Simulation summary

We ran r2SCAN+rVV10 on hexagonal V2AlC (0001) on a hexagonal Ru (10-11) substrate and found that its ideal work of separation (W_sep) is 6.30 J/m^2, its shortest interatomic distance across the interface is 2.34 Å and its Φ(film) − Φ(substrate) is -0.218 eV.